First-principles data

## Sr<sub>2</sub>BiI (P4/mmm)
WC results
bulk modulus B<sub>0</sub>: 32 GPa

## C<sub>8</sub>H<sub>6</sub>Te<sub>2</sub> (P2<sub>1</sub>/c), at 1 GPa
HSE06+D3 results
calculated smallest direct gap: 2.574 eV
harmonic mean of the directional hole effective masses: 0.945 m0

## C8H6S2 (P21/c)
HSE06+D3(BJ) results
calculated smallest direct gap: 3.531 eV
G<sub>VRH</sub>: 2.74 GPa
Young's modulus E in the Hill approximation: 7.52 GPa
Poisson's ratio (Voigt–Reuss–Hill average): 0.374

## LaRuOsSi<sub>2</sub> (I-4m2)
r²SCAN results
bulk modulus B<sub>0</sub>: 132 GPa